Simulation summary

InP(110) (initially clean) + 8.2 HCl(ads) per nm², 1.47 nm² cell
functional: r2SCAN+rVV10
remark: a rebuilt layer, which a real surface needn't reach; from a provisional projection
bond-averaged Cl-In ICOHP for added Cl atoms with In coordination number 1: -5.48 eV
mean chlorine–indium bond order (ICOBI) for added chlorine bound to 1 In: 0.81

hydroxyl-terminated cubic bixbyite In2O3(111) carrying 3.4 bridging OH groups per nm², after 3.4 OH groups per nm² were each replaced by one Cl, 1.78 nm² cell
functional: r2SCAN+rVV10
remark: from a provisional projection
bond-averaged Cl-In ICOHP for added Cl atoms with In coordination number 2: -3.01 eV
mean chlorine–indium bond order (ICOBI) for added chlorine bound to 2 In: 0.41